DFT results

Within r2SCAN meta-GGA, WSi2 in I4/mmm (C11b structure, in uniaxial strain normal to (001), lateral lattice held) (remark: past the first instability in r2SCAN) is found to have a stiffness of the softest long-wavelength acoustic mode at a tensile strain of 12% of 65.0 GPa.